Computed values

crystal, space group, case, theory, Seebeck coefficient at 300 K and an electron concentration of 10²⁰ cm⁻³ in the constant relaxation time approximation [uV/K], thermopower at 300 K for hole doping of 10²⁰ cm⁻³ within the constant scattering time approximation [uV/K]
SrAgP, P63/mmc, "temperature: 300, doping: 20", a constant relaxation time in r2SCAN with spin-orbit coupling, -244, 61
Ti4MoC5, P63/mmc, "temperature: 300, doping: 20", a constant relaxation time in r2SCAN with spin-orbit coupling, -65, -64